1. Sr4P (space group No. 221): r²SCAN+rVV10 real part of the relative permittivity at 633 nm 1.6, imaginary part of the dielectric function at 633 nm 5.9
2. Mo14WZr (space group No. 65): r²SCAN real part of the relative permittivity at 633 nm -0.74, imaginary part of the dielectric function at 633 nm 30
3. Y5Mo2C7 (space group Cmmm): r²SCAN real part of the relative permittivity at 633 nm 10, imaginary part of the dielectric function at 633 nm 13
4. IrLaSi2 (space group No. 63): r²SCAN real part of the relative permittivity at 633 nm 0.11, imaginary part of the dielectric function at 633 nm 15
5. PtPdRh (space group No. 59): r²SCAN real part of the relative permittivity at 633 nm -29, imaginary part of the dielectric function at 633 nm 23
6. IrRhTi2 (space group No. 65): r²SCAN real part of the relative permittivity at 633 nm 4.0, imaginary part of the dielectric function at 633 nm 26
7. NpOsPN (space group P4/nmm): r²SCAN real part of the relative permittivity at 633 nm 2.6, imaginary part of the dielectric function at 633 nm 17
8. SnMg23Ce6 (space group No. 225): r²SCAN real part of the relative permittivity at 633 nm -6.0, imaginary part of the dielectric function at 633 nm 18
9. Al3Pd2Ni (space group No. 123): r²SCAN real part of the relative permittivity at 633 nm -4.1, imaginary part of the dielectric function at 633 nm 4.0
10. CoNi2Pt (space group I-4m2): r²SCAN real part of the relative permittivity at 633 nm -10, imaginary part of the dielectric function at 633 nm 31
11. Pt4Sc2Si3 (space group No. 64): r²SCAN real part of the relative permittivity at 633 nm 1.0, imaginary part of the dielectric function at 633 nm 17
12. La3Pd4Zn7 (space group C2/m): r²SCAN real part of the relative permittivity at 633 nm -10, imaginary part of the dielectric function at 633 nm 18
13. Y3Sn7 (space group Cmmm): r²SCAN real part of the relative permittivity at 633 nm -8.7, imaginary part of the dielectric function at 633 nm 25
14. PdCa4Sr (space group No. 71): r²SCAN real part of the relative permittivity at 633 nm -7.5, imaginary part of the dielectric function at 633 nm 4.1
15. Sr6Pt2Ag (space group P-31m): r²SCAN real part of the relative permittivity at 633 nm -8.4, imaginary part of the dielectric function at 633 nm 9.5
16. Cu2RuMgY4 (space group No. 166): r²SCAN real part of the relative permittivity at 633 nm -0.49, imaginary part of the dielectric function at 633 nm 16
17. MnCrNb2 (space group No. 123): r²SCAN real part of the relative permittivity at 633 nm 12, imaginary part of the dielectric function at 633 nm 36
18. Zr6ON (space group No. 163): r²SCAN real part of the relative permittivity at 633 nm 2.9, imaginary part of the dielectric function at 633 nm 21
19. Ca2Au4Al3 (space group Cmce): r²SCAN real part of the relative permittivity at 633 nm -15, imaginary part of the dielectric function at 633 nm 17
20. GaPt12Mg3 (space group No. 123): r²SCAN real part of the relative permittivity at 633 nm 0.23, imaginary part of the dielectric function at 633 nm 28
21. Fe4TaMg (space group No. 216): r²SCAN real part of the relative permittivity at 633 nm 1.3, imaginary part of the dielectric function at 633 nm 25
22. SnZn3Sr2 (space group No. 69): r²SCAN real part of the relative permittivity at 633 nm -9.4, imaginary part of the dielectric function at 633 nm 12
23. Cd6ZrSc (space group No. 187): r²SCAN real part of the relative permittivity at 633 nm -2.9, imaginary part of the dielectric function at 633 nm 15
24. Y3PTe2 (space group C2/m): r²SCAN+rVV10 real part of the relative permittivity at 633 nm 2.6, imaginary part of the dielectric function at 633 nm 4.3